Calculated properties

Cs$_2$(N$_3$)I in #127 by r²SCAN+rVV10 -> mean Bader charge (Cs) 0.84 e, mean Bader charge (N) -0.29 e, mean Bader charge (I) -0.79 e
La3ZnGa2 in P-3m1 by DFT-r2SCAN -> absorption of a small sphere in water (400 to 700 nm) 16 μm²/μm³, absorption of a small sphere in water (700 to 1350 nm) 3.9 μm²/μm³
ScMgRh in Pnma by DFT-r2SCAN -> resistivity times mean free path along worst axis 17.6 ×10⁻¹⁶ Ω m²
La$_6$SnSe$_3$S$_2$ in #12 by r²SCAN+rVV10 -> unscreened plasma energy of free electrons 3.20 eV, least unscreened plasma energy over polarisations 2.82 eV, lowest plasmon 11.74 eV, sunlight absorbed by an opaque piece 56 %, daylight through a 10 nm film 58 %, width of hyperbolic range 0.00 eV
Sr2SnSbAs in P21/m by r²SCAN+rVV10 -> bulk over shear modulus 2.36, longitudinal sound speed 3.36 km/s, transverse sound speed 1.75 km/s, mean sound speed 1.96 km/s, Debye temperature 180 K, minimum lattice thermal conductivity 0.36 W/(m K)
Ca$_5$Si$_2$As$_6$ in #55 by DFT-r2SCAN -> field gradient Vzz (Si) -1.94 ×10²¹ V/m², field gradient's asymmetry (Si) 0.22
C$_{16}$H$_8$Cl$_3$Cu$_2$N$_4$S$_4$Se$_4$ in #2 by r²SCAN+rVV10 -> elastic constant (C44) 16.8 GPa, elastic constant (C55) 4.6 GPa, elastic constant (C66) 3.6 GPa, elastic constant (C14) -0.3 GPa, elastic constant (C15) 1.8 GPa, elastic constant (C16) -0.3 GPa
C15H9Br2NO3 in P-1 by r²SCAN+rVV10 -> volume 11.5 Å³/atom
BaSrTa$_2$O$_7$ in #71 by DFT-r2SCAN -> electrons per atom (filled shells, Ba 5p) 5.9, band centre from the valence band top (filled shells, Ba 5p) -10.42 eV, electrons per atom (filled shells, Ta 5d) 2.4, band centre from the valence band top (filled shells, Ta 5d) -3.65 eV, electrons per atom (filled shells, O 2p) 5.0, band centre from the valence band top (filled shells, O 2p) -2.22 eV
Mg$_2$Tl in #189 by DFT-r2SCAN -> states at the Fermi level per eV per atom of its element (Tl 6s) 0.064, states at the Fermi level per eV per atom of its element (Tl 6p) 0.56
CoPtSbO$_6$ in #163 by r²SCAN+U -> sizes of spin moments (with spin-orbit coupling, Co) 2.72 μB, sizes of spin moments (with spin-orbit coupling, Pt) 0.17 μB, net spin moment (with spin-orbit coupling) 3.84 μB per formula unit
Sc$_5$Co$_2$Ir in #140 by DFT-r2SCAN -> nearest neighbours (Co–Co) 2.15 Å, nearest neighbours (Sc–Co) 2.64 Å, nearest neighbours (Sc–Ir) 2.82 Å
Cs$_3$GeS$_3$ in #12 by r²SCAN+rVV10 -> bulk over shear modulus 1.83, longitudinal sound speed 3.10 km/s, transverse sound speed 1.74 km/s, mean sound speed 1.94 km/s, Debye temperature 177 K, minimum lattice thermal conductivity 0.35 W/(m K)
La$_2$PdZn$_3$ in #25 by DFT-r2SCAN -> colour CIELAB (L*) 82, colour CIELAB (a*) 0.00, colour CIELAB (b*) 9, colour CIELAB (C*) 9
K$_3$Ac$_2$PuSe$_6$ in #12 by r²SCAN+rVV10 -> electron mass (along b) 12 m_e, electron mass (at 4° from a) 41 m_e
Ba2BiGeS5 in Cmc21 by r²SCAN+rVV10 -> plasma frequency 2.35 eV, rms Fermi velocity 12.1 ×10⁵ m/s, resistivity times mean free path 107 ×10⁻¹⁶ Ω m², lowest plasma frequency 0.07 eV, highest plasma frequency 4.07 eV, resistivity times mean free path along best axis 35.8 ×10⁻¹⁶ Ω m²